DFT results

orthorhombic W5Mo (Cmmm, No. 65), under an applied pressure of 3 GPa
functional: PET-MAD-S 1.6 (machine-learned potential)
volume: 15.7 Å³/atom

hexagonal Ta2VN3 (P-6m2, No. 187)
functional: GGA-PBEsol
volume: 10.0 Å³/atom

Sr2RuSnO6 (P4/mmm), at 2 GPa
functional: PET-OMat-S (machine-learned potential)
remark: not the ground state
volume: 13.1 Å³/atom

Ag6GeCrS8 (Pm)
functional: GGA-PBEsol
volume: 21.1 Å³/atom